At the PBEsol ΔSCF on r2SCAN+rVV10 geometries level, a C atom (in CH3; bonded to 3 H, and to Si of the surface) of reacted AlMe2Cl (split into CH3Al (on N), CH3 (on Si) and Cl (on Si)) on bare β-Si3N4(10-10) (coverage 0.76 per nm²) (remark: not checked against measurements; other products may be lower) shows a core-level C 1s binding-energy shift (relative to C bonded to 3 H and Al in gaseous AlMe2Cl) of 0.10 eV. At the PBEsol ΔSCF on r2SCAN+rVV10 geometries level, a C atom (in C2H6N; bonded to 3 H and N; one of 2 alike) of the adsorbed product of the step Ta(NMe2)5 → Ta(NMe2)4* + NMe2* on adsorbate-free Mo(110) (0.89 nm⁻² coverage) (remark: not checked against measurements; the product may have lower forms) shows a core-level C 1s binding-energy shift (relative to C bonded to 3 H and N in gaseous Ta(NMe2)5, after adding the adsorbate-free surface's work function) of -0.33 eV. According to PBEsol ΔSCF on r2SCAN+rVV10 geometries, a C atom (bonded to H, 2 C and Ru; one of 8 alike) of intact adsorbed Ru(EtCp)2 on bare a-InGaZnO4 surface (0.86 nm⁻² coverage) (remark: not checked against measurements; one small patch, and a learned potential made the glass; a bond of the surface opens) has a core-level C 1s binding-energy shift (relative to C bonded to H, 2 C and Ru in gaseous Ru(EtCp)2, 1.43, 1.43 and 2.18 Å from its heavy neighbours) of 1.20 eV. At the r2SCAN ΔSCF on r2SCAN+rVV10 geometries level, a C atom (in C2F3O2; bonded to 3 F and C) of reacted CF3COOH (split into C2F3O2 (on Ti) and H (on N)) on clean (100)-oriented TiN surface (0.86 nm⁻² coverage) (remark: not checked against measurements; other products may be lower; a charge-transfer final state, so the main line may lie higher) shows a core-level C 1s binding-energy shift (relative to C bonded to 3 F and C in gaseous CF3COOH, after adding the adsorbate-free surface's work function) of -3.84 eV and a final-state (screening) part of the C 1s shift (relative to C bonded to 3 F and C in gaseous CF3COOH, after adding the adsorbate-free surface's work function) of -2.65 eV. According to r2SCAN ΔSCF on r2SCAN+rVV10 geometries, a C atom (bonded to 2 H, C and Ga; one of 3 alike) of intact adsorbed GaEt3 on OH/H-terminated Si(100)-(2×1) (one of each per dimer, all OH on the same side of the dimer row) (0.85 nm⁻² coverage) (remark: not checked against measurements) has a core-level C 1s binding-energy shift (relative to C bonded to 2 H, C and Ga in gaseous GaEt3) of -1.92 eV, an initial-state part of the C 1s shift (relative to C bonded to 2 H, C and Ga in gaseous GaEt3) of -0.56 eV and a final-state (screening) part of the C 1s shift (relative to C bonded to 2 H, C and Ga in gaseous GaEt3) of -1.36 eV. At the PBEsol ΔSCF on r2SCAN+rVV10 geometries level, a C atom (in C6H15HfO3; bonded to 3 H and C; one of 4 alike) of the adsorbed product of the step O-Hf(OiPr)3* + H2O → O-Hf(OH)(OiPr)2* + iPrOH (earlier: Hf(OiPr)4 monomer binds at O-H and loses OiPr as iPrOH) on α-cristobalite SiO2(101) with 4.9 single silanols per nm² (coverage 0.61 per nm²) (remark: not checked against measurements; the product may have lower forms) shows a core-level C 1s binding-energy shift (relative to C bonded to 3 H and C in gaseous Hf(OiPr)4) of -0.17 eV. According to RPBE ΔSCF on r2SCAN+rVV10 geometries, a C atom (bonded to 3 H and O) of intact adsorbed SiMe3(OMe) on adsorbate-free Ru(0001) (0.99 nm⁻² coverage) (remark: not checked against measurements) has a core-level C 1s binding-energy shift (relative to C bonded to 3 H and O in gaseous SiMe3(OMe), after adding the adsorbate-free surface's work function) of -1.10 eV. At the PBEsol ΔSCF on HSE06 geometries level, a C atom (bonded to 4 Si at 1.82 to 1.87 Å; 2.6 Å from the defect's centre; 1.5 Å into the 4H-SiC from the interface at the Si face (0001) of 4H-SiC) at a C dangling bond (backed by three Si, a C adatom on the hollow site) (charge 0; spin moment 1 μB; 0.4 Å into the amorphous SiO2 from the interface at the Si face (0001) of 4H-SiC) in a stack of SiO2 on the polar faces of 4H-SiC (model 3) (remark: atoms' shifts narrowly missed their lab check; one small model of the interface; the mean of any spin-split line) shows a core-level C 1s binding-energy shift (relative to the same atom without the defect) of 0.05 eV.